DFT results

| formula | symmetry | system | method | remark | result |
|---|---|---|---|---|---|
| VIr₃ | Pm3̄m | hafnium-on-vanadium substitution (Hf_V), 1 out of 8 | optB88-vdW | - | D(E) averaged from about 0.4 eV below to about 0.4 eV above EF 0.614 states/eV per atom |
| In₂AlSb₃ | Cmc2₁ | - | HISS | - | D(E) averaged from about 0.4 eV below to about 0.4 eV above EF 0.272 states/eV per atom |
| Rh3Ge2 | P-3m1 | Si substituting for Ge, 1 in 12 | N12 | doubtful | D(E) averaged from about 0.4 eV below to about 0.4 eV above EF 0.325 states/eV per atom |
| Ba₃NbTi₂O₉ | P3̄m1 | neutral oxygen vacancy (V_O) (next to 1 Nb and 1 Ti), 30-atom supercell | MS1 | - | D(E) averaged from about 0.4 eV below to about 0.4 eV above EF 0.284 states/eV per atom |
| Ta₂CN | P3̄m1 | neutral carbon vacancy (V_C), 32-atom supercell | r²SCAN | - | D(E) averaged from about 0.4 eV below to about 0.4 eV above EF 0.398 states/eV per atom |
| RhIn₂S₄ | Imma | phosphorus-on-sulfur substitution (P_S) (next to 3 In and 1 Rh), 1 out of 16 | r2SCAN+SOC | - | D(E) averaged from about 0.4 eV below to about 0.4 eV above EF 0.247 states/eV per atom |
| HfNi₄P₂ | P4₂/mnm | neutral phosphorus antisite on the nickel site (P_Ni), 28-atom supercell | TM | - | D(E) averaged from about 0.4 eV below to about 0.4 eV above EF 0.586 states/eV per atom |
| FeGe2 | I4/mcm | Ni substituting for Fe, 1 in 8 | HSE06 | - | D(E) averaged from about 0.4 eV below to about 0.4 eV above EF 0.290 states/eV per atom; DOS spin polarization near EF 14.38 %; net spin magnetisation per cell 16 μ_B; maximum local spin moment 2.817 μ_B |
| ε-FeSi-type NiSi | - | lead-on-nickel substitution (Pb_Ni), 25% Pb doping | vdW-DF-cx | - | D(E) averaged from about 0.4 eV below to about 0.4 eV above EF 0.505 states/eV per atom |
| LaAu4Ga3 | P4/mmm | Cd substituting for Ga (5-fold site), 1 in 12 | SG4 | - | D(E) averaged from about 0.4 eV below to about 0.4 eV above EF 0.443 states/eV per atom |
| TiPt₂S₅Se | P3m1 | - | rVV10 | - | D(E) averaged from about 0.4 eV below to about 0.4 eV above EF 0.206 states/eV per atom |
| HfTa₂NbC₄ | Pmm2 | - | WC | - | D(E) averaged from about 0.4 eV below to about 0.4 eV above EF 0.314 states/eV per atom |
| WCo₈ | I4/mmm | zinc-on-cobalt substitution (Zn_Co) (next to 10 Co and 2 W), 1 out of 24 | r²SCAN | - | D(E) averaged from about 0.4 eV below to about 0.4 eV above EF 0.966 states/eV per atom; DOS spin polarization near EF -35.91 %; net spin magnetisation per cell 35.41 μ_B; maximum local spin moment 1.796 μ_B |
| Co₂Ga₂Sn | P3̄m1 | silicon-on-gallium substitution (Si_Ga), 25% Si doping | HSE06 | - | D(E) averaged from about 0.4 eV below to about 0.4 eV above EF 0.369 states/eV per atom |
| Ti₂CrPt₉ | P4/mmm | - | r²SCAN | - | D(E) averaged from about 0.4 eV below to about 0.4 eV above EF 0.638 states/eV per atom; DOS spin polarization near EF 36.25 %; maximum local spin moment 3.488 μ_B |
| Nb₂W₂S₅Se₃ | Cm | - | rev-vdW-DF2 | - | D(E) averaged from about 0.4 eV below to about 0.4 eV above EF 0.389 states/eV per atom |
| cubic Mn₂RuSn | F4̄3m | gallium-on-tin substitution (Ga_Sn), 1 out of 8 | r²SCAN | doubtful: the run may have ended in a false, metastable or unconverged electronic or spin state | D(E) averaged from about 0.4 eV below to about 0.4 eV above EF 0.373 states/eV per atom; DOS spin polarization near EF 28.08 %; net spin magnetisation per cell 63.05 μ_B; maximum local spin moment 3.977 μ_B |
| SrPtGa₃ | I4mm | zinc-on-platinum substitution (Zn_Pt), 1 out of 5 | r2SCAN+SOC | - | D(E) averaged from about 0.4 eV below to about 0.4 eV above EF 0.384 states/eV per atom |
| In₃Te₄ | R3̄m | zirconium-on-indium substitution (Zr_In) (site 2 of 2), 1 out of 12 | r2SCAN+SOC | - | D(E) averaged from about 0.4 eV below to about 0.4 eV above EF 0.271 states/eV per atom |
| Sr₂Pt₄AlGe₃ | P4̄m2 | silicon-on-germanium substitution (Si_Ge) (4-fold site), 1 out of 12 | PBEsol | - | D(E) averaged from about 0.4 eV below to about 0.4 eV above EF 0.551 states/eV per atom |
| Ti₄C₃Ge MAX phase | - | - | OFR2 | - | D(E) averaged from about 0.4 eV below to about 0.4 eV above EF 0.283 states/eV per atom |
| Hf₅Si₄ | P3̄1m | neutral hafnium vacancy (V_Hf) (8-fold site), 54-atom supercell | PBEsol | - | D(E) averaged from about 0.4 eV below to about 0.4 eV above EF 0.466 states/eV per atom |
| PtTe | R3̄m | selenium-on-platinum substitution (Se_Pt), 1 out of 14 | rev-vdW-DF2 | - | D(E) averaged from about 0.4 eV below to about 0.4 eV above EF 0.474 states/eV per atom |
| Co₂HfSi₂ | I4/mmm | antimony-on-silicon substitution (Sb_Si), 1 out of 10 | OFR2 | - | D(E) averaged from about 0.4 eV below to about 0.4 eV above EF 0.577 states/eV per atom |